Computed values

crystal	symmetry	case	theory	adsorption energy of intact H<sub>2</sub> (r²SCAN) [eV]
MgNa<sub>2</sub>GeO<sub>4</sub>(100) slab	I-4, no. 82	-	r2SCAN	-0.20
RuSbAs	P21/c	(100) surface	r2SCAN	-0.68
VSc<sub>7</sub>O<sub>12</sub>(111) slab	C2/c, no. 15	-	r2SCAN	-0.12
Ta<sub>2</sub>Zr<sub>4</sub>BeBr<sub>12</sub>(010) slab	P-1, no. 2	-	r2SCAN	-0.23
RhCu<sub>2</sub>SiS<sub>4</sub>(101) slab	I-42m, no. 121	-	r2SCAN	-0.36
Cd<sub>8</sub>K<sub>16</sub>OTe<sub>15</sub>(001) slab	P-1, no. 2	-	r2SCAN	-0.12
CaSr<sub>5</sub>Si<sub>2</sub>O<sub>10</sub>(100) slab	P2<sub>1</sub>, no. 4	-	r2SCAN	-0.17
NbCrO<sub>4</sub>(001) slab	Pbcn, no. 60	-	r2SCAN	-0.24
MoV<sub>4</sub>TiO<sub>9</sub>(01-12) slab	P321, no. 150	-	r2SCAN	-0.41
Mg<sub>2</sub>SrN<sub>2</sub>(01-11) slab	P-3m1, no. 164	-	r2SCAN	-0.06
Re<sub>2</sub>GaO<sub>6</sub>(10-11) slab	P-31m, no. 162	-	r2SCAN	-0.24
Y4Mg4ON2Se5BrF	P-1	(20-3) surface	r2SCAN	-0.13
CdPt<sub>2</sub>Ti(112) slab	I4/mmm, no. 139	-	r2SCAN	-0.30
InK<sub>3</sub>O<sub>3</sub>(11-1) slab	C2/m, no. 12	-	r2SCAN	-0.14
Ca2ZrO4	Pmc21	(010) surface	r2SCAN	-0.17
Ba<sub>20</sub>OTe<sub>19</sub>(001) slab	P-1, no. 2	-	r2SCAN	-0.13